Calculated properties

TiGe2O6 in C2/c by r2SCAN meta-GGA => hole polaron mass 13 m_e